Computed values

Q: What does LAK + Landauer transport give for Sn solute at the bcc Mo Σ17(530)[001] STGB (substituting for Mo, 1.15 solute atoms per nm²) (remark: the same calculation in r2SCAN missed its lab check on pure metals' clean boundaries; may not be converged)?
A: The specific resistance added to the clean boundary's is 0.038 fΩ m², the specific resistance is 0.975 fΩ m², the mean electron reflection probability is 53.0 % and the Landauer conductance per area is 0.5432 ×10¹⁵ S/m².